LaPt₃Ga₄ (space group P4/mmm)
functional: r2SCAN meta-GGA
stiffness coefficient c11: 168 GPa
stiffness coefficient c12: 95.5 GPa
stiffness coefficient c13: 116 GPa
stiffness coefficient c33: 162 GPa
stiffness coefficient c44: 33.0 GPa
stiffness coefficient c66: 11.2 GPa

UIr (space group Cmcm)
functional: r2SCAN meta-GGA
shortest U–Ir distance: 2.82 angstrom

KTlFe₂Cl₈ (space group C2/m)
functional: HSE06 hybrid DFT
theoretical band gap Eg: 3.31 eV

K₃Ac₂BiS₆ (space group C2/m)
functional: r2SCAN+rVV10
energy separation between the two highest valence bands: 0.17 eV